DFT results

Formula; Symmetry; Method; Remark; Result
CrPdFe2Ni2; Imm2; HSEsol; "not the ground state; doubtful: the cell and its end members may not have kept one structure"; energy of mixing ΔE_mix (reference states: CrPdNi4 and CrPdFe4, both in space group F-43m) -142.4 meV atom⁻¹
ordered Si0.5Ge0.5S; Cm; HSE06+D3(BJ); -; theoretical bandgap 0.64 eV